With DFT (r2SCAN), we obtain for Al6As4O15 (C2/c) a magnetic moment of 0.0 μB/atom.
With DFT (r2SCAN), we obtain for HfZrC (31-1) (No. 12) a specific surface energy of 1.9 J m⁻².
Calculations on the (010) surface of Mg2HgCdS4 (Pmn21) with DFT (r2SCAN) yield an ionisation energy of 6.6 eV.
Calculations on ordered Hg0.75Zn0.25S (No. 121) with r2SCAN+rVV10 yield a ΔE_f of -0.4 eV/atom.